Calculated properties

1. aqueous conversion of [Sr(C3H2O4)(OH)(H2O)5]⁻ (roughly dodecahedral, singlet, ligand bound by 2 carboxyl O) to [Sr(C3H2O4)(OH)(H2O)4]⁻ (capped trigonal prismatic, singlet, ligand bound by 2 carboxyl O), balanced by liquid water; ligand, in any protonation state: malonate: LC-ωPBE-D3(BJ)/SMD//B3LYP-D4 with no outer waters (remark: not checked against measurements) standard Gibbs energy change (ΔG°, 25 °C) -12.8 kJ mol⁻¹
2. surface reaction CH₃CH₂OH_ads → CH₃CH₂O_ads + H_ads on Mo(110) with 8.9 × 10¹⁴ cm⁻² of preadsorbed Cl, surface cell area 1.12 nm²: rev-vdW-DF2 (remark: this method missed its lab check on clean surfaces' barriers; it binds differently on the clean surface) ΔETS relative to the clean surface (gas-phase reference for both) 1.19 eV
3. tungsten(IV) sulfide (WS₂) (space group P6₃/mmc, #194), 2H phase, sheared along [21̄1̄0] on (0001), remaining stresses zero: r2SCAN+rVV10 elastic strain energy per atom at a shear strain of 1.4% 0.2 meV/atom, elastic strain energy per atom at a shear strain of 3.5% 1.0 meV/atom, elastic strain energy per atom at a shear strain of 5.2% 2.2 meV/atom, elastic strain energy per atom at a shear strain of 6.1% 2.8 meV/atom, elastic strain energy per atom at a shear strain of 7% 3.5 meV/atom, elastic strain energy per atom at a shear strain of 7.9% 4.2 meV/atom
4. ordered Mg₀.₂₅Zn₀.₇₅Se (space group P4̄3m, #215), point defect P(Se), chemically ordered alloy: DFT (r2SCAN) N_unpaired (q = +2) 1, N_unpaired (q = +1) 0.0, N_unpaired (q = 0) 1, N_unpaired (q = -1) 0.0, μ_P in the PAW sphere at defect charge state q = +2 0.26 Bohr magnetons
5. amorphous In-Ga mixed oxide with a molar In-to-Ga ratio of 1:1, Ga atom (bonded to 4 O; to 5 O without the defect; 3.01 Å from the defect) at interstitial H (charge +1; as a hydroxyl; nearest metals In at 2.5 Å, Ga at 2.7 Å, In at 2.7 Å, In at 2.8 Å and Ga at 2.9 Å): HSE06 on r2SCAN geometries (remark: such values missed their lab check; a learned potential made the glass; the sign means little, as η is near 1) ⁷¹Ga C_Q 31.5 MHz
6. amorphous In-Ga mixed oxide with a molar In-to-Ga ratio of 2:1, O atom (bonded to 3 In and 1 Ga; 2.43 Å from the defect) at an O vacancy holding one H (charge -1; as H on metal; the missing O was bonded to 2 In and 1 Ga; nearest metals Ga at 1.9 Å, In at 2.2 Å, In at 2.3 Å, In at 3.0 Å and In at 3.6 Å): DFT (r2SCAN) (remark: such values missed their lab check; a learned potential made the glass; it may ionize in a larger cell; metals trap two of the electrons, and in HSE06 such forms are almost never as stable as charge +1; includes a lasting rearrangement of the glass) C_Q (e²qQ/h) of ¹⁷O -1.82 MHz, quadrupolar asymmetry parameter ηQ 0.68
7. bare (110)-oriented RuAl surface, ordered monolayer of the carboxylic acid C11H5F17O2 (R-COOH → RCOO* + ½ H2, R = 1H,1H,2H,2H-perfluorodecyl), packing density 2.66 molecules/nm², 1 per supercell: rev-vdW-DF2 (remark: this kind of calculation missed its lab check; r2SCAN+rVV10's magnetism here may be an artefact) ML thickness (top atom of uncoated substrate to top atom of film, leaving out H) 12.5 Å
8. gas-phase dissociation V(O)Et3⁻ → VEt3 + O⁻: ωB97M-V//ωB97X-D3(BJ) (remark: not checked against measurements) dissociation energy D_0 6.33 eV
9. monoclinic hafnium(IV) oxide, (Nb(Hf)–Si(Hf)) defect complex, total spin moment of 1 μB in the 0 charge state and 2 μB in the -1 charge state, with a metastable structure in the 0 charge state: hybrid DFT (HSE06) (remark: the host also self-traps holes; such energies were too low in their lab check) vertical emission energy for radiative hole capture at charge state -1 3.45 eV, vertical photoionization energy for hole emission from charge state 0 5.22 eV
10. interstitial H near the Si₂N₂O/Si(001) interface, host a-Si₂N₂O, depth from interface 2: 0.4 Å, bonded neighbors: 1 N at q = +1, 1 N at q = -1: hybrid DFT (HSE06) (remark: one site in one model; shallow levels aren't counted) charge state stable for all Fermi levels in the Si band gap 1 e
11. amorphous In-Zn oxide (In:Zn = 2:1), O atom (bonded to 3 In; 3.07 Å from the defect) at an O vacancy holding one H (charge -1; as H on metal; the missing O was bonded to 3 In; nearest metals In at 1.8 Å, In at 2.1 Å, In at 2.7 Å, In at 3.5 Å and In at 3.6 Å): DFT (r2SCAN) (remark: such values missed their lab check; a learned potential made the glass; it may ionize in a larger cell; metals trap two of the electrons, and in HSE06 such forms are almost never as stable as charge +1) C_Q (e²qQ/h) of ¹⁷O 5.26 MHz, quadrupolar asymmetry parameter ηQ 0.51
12. amorphous In-Ga-Zn oxide (In:Ga:Zn = 5:1:6), O atom (bonded to 1 In and 3 Zn; 2.96 Å from the defect) at an O vacancy with one H 3.7 Å away (charge -1; as H on metal; the missing O was bonded to 2 In and 2 Zn; the metals nearest to the vacant site are Zn at 1.8 Å, In at 2.0 Å, Zn at 2.3 Å, In at 2.7 Å and In at 3.4 Å): LAK on r2SCAN geometries (remark: such values missed their lab check; a learned potential made the glass; it may ionize in a larger cell; metals trap two of the electrons, and in HSE06 such forms are almost never as stable as charge +1; the sign means little, as η is near 1) C_Q (e²qQ/h) of ¹⁷O -2.18 MHz
13. AlSb(110) clean surface, reaction PH2C(CH3)3(g) → PHC(CH3)3* + H* (dissociative adsorption; PHC(CH3)3 goes to the Al atom and H to the Sb atom) at two bonded surface atoms (bare Al and bare Sb), 1.61 nm² surface cell: rev-vdW-DF2//r2SCAN+rVV10 (remark: not checked against measurements) reactant adsorption energy (negative if bound) -1.20 eV, reaction energy relative to the separated reactants -0.32 eV
14. Ge(111) terminated with one H per outermost Ge atom, etch step (*Ge)2GeI2 → the surface without it + GeI2(g) (GeI2 leaving; once the site has reacted with 1 HI), 1.25 nm² surface cell: rev-vdW-DF2//r2SCAN+rVV10 (remark: not checked against measurements; the product is barely a minimum) reaction energy with the products still adsorbed 0.91 eV
15. rutile SnO2 (space group P42/mnm), Ga on Sn's site, charge -1: HSE06 (partly with r2SCAN force constants) + T-matrix (remark: not checked against measurements; the defect's scattering is probably a little low; a charged defect's resonance can depend on the cell's size) lowest resonance frequency of phonon scattering from scattering phase shifts, sharp and broad resonances alike 4.2 THz
16. amorphous In-Ga-Zn oxide (In:Ga:Zn = 2:1:3), In atom (bonded to 6 O; 3.20 Å from the defect) at an O vacancy (charge +2; the missing O was bonded to 2 In and 1 Zn; nearest metals Zn at 2.1 Å, In at 2.4 Å, In at 2.8 Å, Zn at 3.1 Å and Zn at 3.1 Å): HSE06 on r2SCAN geometries (remark: such values missed their lab check, which had only other elements; a learned potential made the glass; includes a lasting rearrangement of the glass) C_Q (e²qQ/h) of ¹¹⁵In 156 MHz